Calculated properties

At the r2SCAN meta-GGA level, Si4GeSn3 (Cm) (-1% uniaxial strain along [100]) shows a lattice constant a of 8.256 Å, a unit-cell parameter b of 8.280 Å, a c of 5.941 Å, a volumetric mass density of 4.425 g/cm^3, an average nearest-neighbor distance ⟨dNN⟩ of 2.480 Å and a shortest Si–neighbor distance in the first coordination shell of 2.407 Å.
Experiment gives unstrained Nb2O5 (phase not stated) a density of 4.47 g/cm³ (theoretical (fully dense)). According to DFT (PBEsol), Nb2O5 (Cmmm) (+1.6% uniaxial strain along [100]) has a lattice constant a of 3.891 Å, a unit-cell parameter b of 12.92 Å, a c of 3.852 Å, a volumetric mass density of 4.558 g/cm^3, an average nearest-neighbor distance ⟨dNN⟩ of 1.936 Å and a shortest O–neighbor distance in the first coordination shell of 1.900 Å.
At the DFT (PBE) level, VOsC2 (Pnma) shows a lattice constant a of 6.016 Å, a unit-cell parameter b of 4.247 Å and a c of 6.363 Å.
According to DFT (PBE), Pt2IrNiGe4 (Pm) (at 1.5 GPa) has a lattice constant a of 5.575 Å, a unit-cell parameter b of 3.661 Å, a c of 6.130 Å, a volumetric mass density of 12.36 g/cm^3, an average nearest-neighbor distance ⟨dNN⟩ of 2.448 Å and a ⟨d⟩ from the Ir site to its 10 NNs of 2.692 Å.
At the r2SCAN meta-GGA level, Cs2PbGeO4 (C2) shows a lattice constant a of 7.646 Å, a unit-cell parameter b of 10.12 Å, a c of 5.762 Å, a volumetric mass density of 5.133 g/cm^3, an average nearest-neighbor distance ⟨dNN⟩ of 2.163 Å and a lattice angle β of the conventional cell of 117.8 degrees.
At the DFT (PBE) level, ScHfRu2 intermetallic (P4/mmm) shows a lattice constant a of 3.227 Å, a c of 6.453 Å, a volumetric mass density of 10.52 g/cm^3 and an average nearest-neighbor distance ⟨dNN⟩ of 2.785 Å.
At the PBE+D3(BJ) level, ZrSnS3Se (P3m1) (-1.5% [1-100] uniaxial strain) shows a lattice constant a of 3.641 Å, a c of 11.67 Å, a volumetric mass density of 4.728 g/cm^3, an average nearest-neighbor distance ⟨dNN⟩ of 2.576 Å, a shortest S–neighbor distance in the first coordination shell of 2.541 Å and a longest S–neighbour distance in the first coordination sphere of 2.587 Å.
At the DFT (PBEsol) level, a freestanding sheet of In8Te2Se5S (in-plane uniaxial ε = -3%, ⊥ shortest lattice translation) shows a lattice constant a of 4.096 Å, a unit-cell parameter b of 13.58 Å, an average nearest-neighbor distance ⟨dNN⟩ of 2.631 Å, a geometric thickness (center to center of the outermost atoms) of 5.758 Å, a shortest S–neighbor distance in the first coordination shell of 2.508 Å and a longest S–neighbour distance in the first coordination sphere of 2.548 Å.